Computed values

In₂GaP₂As [No. 44], (010) surface plane, 12.3 Å film | HSE06@PBE | electron affinity: 3.77 eV
WSeTe [No. 186], 2D form, 2 layers | HSE06@PBE (remark: doubtful) | electron affinity: 4.15 eV
TiBrCl [P4/nmm], (100) surface, 6.9 Å film | DFT (PBEsol) | electron affinity: 3.72 eV
ordered Mg₀.₅Cd₀.₅Se [No. 156], (112̄0) surface plane, 4.3 Å film | DFT (PBEsol) | electron affinity: 3.67 eV
barium tritelluride [No. 113], (100) surface plane, 4.0 Å film | HSE06 hybrid DFT | electron affinity: 3.47 eV
MnBi₂Te₄ [No. 166], 2D form, 2 layers | optB88-vdW | electron affinity: 4.05 eV
anatase hafnium(IV) oxide, (001) surface plane, 10.5 Å film | DFT (PBEsol) | electron affinity: 2.26 eV [experimental value: HfO2 (phase not stated): electron affinity = 2.5 eV]
R8 germanium, (101̄0) surface plane, 9.3 Å film, hydrogen-capped | DFT (PBEsol) | electron affinity: 4.10 eV
wurtzite cadmium(II) selenide [No. 186], (101̄0) surface plane, 7.5 Å film | WC | electron affinity: 4.27 eV [experimental value: CdSe (wurtzite, P63mc): electron affinity = 4.95 eV (300 K)]
Sb2Se2Te [R3m], sheet, 1 layer | r²SCAN+D3(BJ) (remark: doubtful) | electron affinity: 4.60 eV
chlorargyrite (silver monochloride), (001) surface plane, 16.3 Å film | HSE06@PBE | electron affinity: 4.17 eV [experimental value: AgCl (Fm-3m): electron affinity = 3 eV]
aluminium nitride, (101̄0)-oriented film, about 14 Å thick, with In for the outermost Al | PW91 | electron affinity: 4.03 eV
TiO2(B) [C2/m], (001) surface, 6.3 Å film | DFT (PBEsol) | electron affinity: 4.37 eV [experimental value: TiO2 (phase not stated): electron affinity = 4.1 eV]
Bi4Te5S, sheet | HSE06 hybrid DFT (remark: doubtful) | electron affinity: 4.35 eV
BiSbSe₂Te [No. 166], 2D form, 1 layer | TPSS | electron affinity: 4.67 eV
GaAlO₃ [No. 160], (112̄0) surface plane, 10.8 Å film | DFT (PBEsol) | electron affinity: 4.55 eV
ZnO [P42/mnm], (100) surface, 8.3 Å film | DFT-LDA | electron affinity: 4.44 eV [experimental value: ZnO (P63mc): electron affinity = 4.35 eV (approximate)]
2H-stannic sulfide [No. 164], 2D form, 2 layers | DFT-LDA | electron affinity: 5.55 eV [experimental value: SnS2 (P-3m1): electron affinity = 4.16 eV (single crystal, 300 K, slight surface contamination, possible band bending, XPS and IPES)]
ordered In₀.₂₅Ga₀.₇₅P [No. 8], (010) surface plane, 5.9 Å film | PBE0@PBE | electron affinity: 4.36 eV
pyrite-type PtP2 [Pa-3], (001) surface, 5.7 Å film | r2SCAN meta-GGA | electron affinity: 4.97 eV
Si₅C₃, 2D form | DFT (PBEsol) | electron affinity: 3.60 eV
indium(II) telluride [No. 194], 2D form, 1 layer | HSE06@PBE | electron affinity: 3.58 eV
KLaHf2O6 [Imm2], (100) surface, 11.7 Å film | r2SCAN meta-GGA | electron affinity: 1.95 eV
beta-TaNO, (001) surface plane, 5.2 Å film | r2SCAN meta-GGA | electron affinity: 4.52 eV
In3NAs2 [P3m1], (11-20) surface, 6.0 Å film | DFT (PBE) | electron affinity: 4.46 eV
wurtzite GaP [P63mc], (10-10) surface, 13.4 Å film | PBE+D3(BJ) | electron affinity: 3.87 eV [experimental value: GaP (cubic, F-43m): electron affinity = 4 eV]
InGaAlSb₃ [No. 156], (112̄0) surface plane, 4.4 Å film | DFT (PBEsol) | electron affinity: 3.82 eV
Hf₂Zr₂Se₃S₅, 2D form | DFT (PBEsol) | electron affinity: 5.29 eV
rutile tin(IV) oxide [No. 136], (100) surface plane, 4.8 Å film | DFT (PBEsol) | electron affinity: 6.19 eV [experimental value: SnO2 (P42/mnm): electron affinity = 4.8 eV]
potassium fluoride, (001)-oriented film, about 14 Å thick | HSE06@PBE | electron affinity: 0.67 eV
diantimony trisulfide [No. 166], 2D form, 2 layers | PBE+D3 | electron affinity: 5.30 eV
Bi₂Sb₂S₃Te₂Se [No. 8], 2D form, 1 layer | HSE06@PBE (remark: doubtful) | electron affinity: 4.09 eV